Simulation summary

GGA-PBEsol run on Ca2Pd4Ga3Sn in P-4m2, no. 115, Sn_Pd^× center (site 2 of 3), supercell of 30 atoms finished: electronic density of states near the Fermi level (within about 0.4 eV) = 0.457 states/eV per atom
GGA-PBEsol run on ordered Ta0.25Nb0.75N in Pmm2, no. 25, vanadium-for-Nb substitution (site 2 of 3), 8.33% V substitution finished: electronic density of states near the Fermi level (within about 0.4 eV) = 0.221 states/eV per atom
HSE06 run on Ta2WAl in P4/mmm, no. 123, Zn_Al center, sublattice concentration 1/8 finished: electronic density of states near the Fermi level (within about 0.4 eV) = 0.418 states/eV per atom
vdW-DF run on Ba2Pt3PdZn4 in P-4m2, no. 115, Zn_Pt^× center (4-fold site), supercell of 30 atoms finished: electronic density of states near the Fermi level (within about 0.4 eV) = 0.354 states/eV per atom
GGA-PBEsol run on HfPdGa in P-62c, no. 190, Ni_Pd center (10-fold site), sublattice concentration 1/12 finished: electronic density of states near the Fermi level (within about 0.4 eV) = 0.432 states/eV per atom
HSE12s run on Sr3InO in Pm-3m, no. 221, V_Sr^× center, supercell of 40 atoms finished: electronic density of states near the Fermi level (within about 0.4 eV) = 0.602 states/eV per atom
HSE06 run on MgLa2InN in P4/mmm, no. 123, Fe_Mg center, sublattice concentration 1/6 finished: electronic density of states near the Fermi level (within about 0.4 eV) = 0.308 states/eV per atom, spin polarization near EF = -1.99 %, total magnetic moment per cell = 3.184 μB, largest atomic spin magnetic moment = 3.030 μB
r2SCAN+D3(BJ) run on ZrNbTe4 in P-3m1, no. 164, V_Zr^× center, supercell of 24 atoms finished: electronic density of states near the Fermi level (within about 0.4 eV) = 0.633 states/eV per atom
r2SCAN+SOC run on Ba4Sr8MgIn3 in I4mm, no. 107 finished: electronic density of states near the Fermi level (within about 0.4 eV) = 0.951 states/eV per atom
v2-sregTM run on TaMoN in P4/nmm, no. 129, vanadium-for-Ta substitution, sublattice concentration 1/8 finished: electronic density of states near the Fermi level (within about 0.4 eV) = 0.310 states/eV per atom
MS2 run on ζ-Fe2N-type W2C, P_C center, sublattice concentration 1/8 finished: electronic density of states near the Fermi level (within about 0.4 eV) = 0.506 states/eV per atom
GGA-PBEsol run on Hf2Nb2CN2 in Imm2 finished: electronic density of states near the Fermi level (within about 0.4 eV) = 0.414 states/eV per atom
HSE06 run on SrAl in Cmcm, no. 63, C_i^× center, supercell of 32 atoms finished: electronic density of states near the Fermi level (within about 0.4 eV) = 0.549 states/eV per atom
rev-vdW-DF2 run on Ir4Cu in I4/m, no. 87 finished: electronic density of states near the Fermi level (within about 0.4 eV) = 0.940 states/eV per atom
r²SCAN run on IrCu2Al3 in P4/mmm, no. 123, Al_Cu^× center, supercell of 24 atoms finished: electronic density of states near the Fermi level (within about 0.4 eV) = 0.288 states/eV per atom
r²SCAN run on Ir2Co2PtAl5 in C2/m, no. 12, V_Al^× center (next to 6 Al, 3 Co, 3 Ir and 2 Pt), supercell of 30 atoms finished: electronic density of states near the Fermi level (within about 0.4 eV) = 0.354 states/eV per atom